Q: What does LDA give for cubic ordered NaCdAs$_{0.25}$P$_{0.75}$ in P$\bar{4}$3m, no. 215?
A: The formation energy is -0.33 eV/atom.

Task: estimate the MS-B86bl result for V2FePt6 in P-62m (remark: not the ground state).
Answer: DOS near E$_F$ (about ±0.4 eV) 0.751 states/eV per atom, spin polarisation in the vicinity of the Fermi level -4.68 % and largest atomic spin magnetic moment 3.047 μ_B

Task: estimate the HISS result for orthorhombic K$_2$AgVSe$_4$ in Fddd, no. 70.
Answer: calculated E$_{gap}$ 2.18 eV

Q: What does rVV10 give for trigonal HfZrPtTe$_6$ in P3m1, no. 156?
A: The DOS near E$_F$ (about ±0.4 eV) is 0.312 states/eV per atom.

Task: estimate the HSE06 result for a (100)-oriented film of Co$_3$Pt$_4$Ni$_2$ (slab thickness of about 8 Å, indexed in the ordered cell, Pt atoms nearest the surface replaced with Cu).
Answer: net spin moment 1.01 μB per atom

Q: What does PBEsol give for orthorhombic Na$_3$Sr$_2$CaSb$_2$Bi in Amm2, no. 38?
A: The bulk modulus B$_0$ is 31 GPa.

Q: What does r²SCAN give for a (100)-oriented surface of tetragonal MgMnGe in P4/nmm, no. 129 (3.8 Å thick film) (remark: doubtful: it includes the strain energy of another functional's geometry)?
A: The E$_{surf}$ is 1.17 J m⁻².

Task: estimate the LDA result for tetragonal ordered In$_{0.6}$Ga$_{0.4}$Te in I4/mmm, no. 139.
Answer: DOS near E$_F$ (about ±0.2 eV) 0.430 states/eV per atom

Task: estimate the PBEsol result for the Ta$_{Ni}$ defect in hexagonal perovskite barium nickel trioxide (substituted fraction x = 1/6).
Answer: net spin magnetic moment per cell 1 μ_B and largest atomic spin magnetic moment 0.315 μ_B

Q: What does PBEsol give for the Pb$_{P}$ defect (site 2 of 4) in triclinic RuSi$_4$P$_4$ in P1, no. 1 (substituted fraction x = 1/16) (remark: doubtful)?
A: The net spin magnetic moment per cell is 0.383 μ_B and the largest atomic spin magnetic moment is 0.047 μ_B.

Q: What does HSE06 give for the Sc$_{i}^{0}$ defect in orthorhombic Sc$_3$InO$_2$ in Pmmn, no. 59 (calculated in a cell of 24 atoms)?
A: The DOS near E$_F$ (about ±0.4 eV) is 0.414 states/eV per atom.

Task: estimate the r²SCAN result for the V$_{Ba}^{0}$ defect in tetragonal Ba$_2$IrCuO$_6$ in I4/m, no. 87 (calculated in a cell of 30 atoms) (remark: not the ground state; doubtful).
Answer: DOS near E$_F$ (about ±0.4 eV) 0.440 states/eV per atom, spin polarisation in the vicinity of the Fermi level 68.00 %, net spin magnetic moment per cell 5.913 μ_B and largest atomic spin magnetic moment 1.119 μ_B